When monoclinic ordered GaP0.375As0.625 in P2, no. 3 is calculated with MACE-MPA-0+D3(BJ) (machine-learned potential), the E_f is -0.35 eV/atom.